DFT results

Within r2SCAN+rVV10, a surface Cu atom (bonded to 9 Cu, and to Si and Br of the adsorbate; 0.1 Å above the adsorbate-free surface's top heavy atom) beside reacted SiH2Br2 (split into BrH2Si (on Cu) and Br (on Cu)) on pristine Cu(111) (at a coverage of 1.14/nm²) (remark: other products may be lower) is found to have a minimum Cu–Cu bond length of 2.49 Å, a maximum Cu–Cu bond length of 2.60 Å, a substrate–adsorbate bond distance d(Cu–Si) of 2.51 Å and a substrate–adsorbate bond distance d(Cu–Br) of 2.79 Å.